In<sub>3</sub>GaAs<sub>2</sub>Sb<sub>2</sub> in Pmm2, Bi replacing Sb, 1 in 8 | DFT-r2SCAN | computed HOMO-LUMO gap 0.000 eV
SrCaAuAg, thin (110)-oriented layer, about 8 Å thick, with Hg for the outermost Ag | DFT-PBEsol | work function Φ 2.9 eV
Sr<sub>2</sub>Sb<sub>2</sub>Te (101) in I4/mmm, 16.6 Å film | DFT-HSE06 (remark: doubtful: it includes the strain energy of another functional's geometry) | surface energy γ 0.3 J/m^2
Y<sub>4</sub>CoAg (100) in C2/c, 12.2 Å film | BEEF-vdW (remark: doubtful: it includes the strain energy of another functional's geometry) | surface energy γ 1.1 J/m^2
Pt<sub>3</sub>Ge<sub>2</sub> in Cmcm | DFT-HSE06 | density of states within about 0.4 eV of the Fermi energy 0.305 states/eV per atom
strontium orthogermanate in Ama2, La replacing Sr (15-fold site), 1 in 8 | DFT-HSE06 | lattice parameter a 7.919 Å | lattice constant b 9.331 Å | length of lattice vector c 5.912 Å | mean separation between the doped site and its nearest neighbour (NN) 2.271 Å | change in cell volume per atom 0.029 %
MnFeNiGa (110) in F-43m, 6.0 Å film | HISS | density of states within about 0.2 eV of the Fermi energy 0.257 states/eV per atom | degree of spin polarisation around E<sub>F</sub> 2.51 % | maximum spin magnetic moment on a single atom 4.189 μ_B
HfWSi in Pnma, Au replacing Hf, 1 in 8 | vdW-DF3-opt1 | density of states within about 0.4 eV of the Fermi energy 0.371 states/eV per atom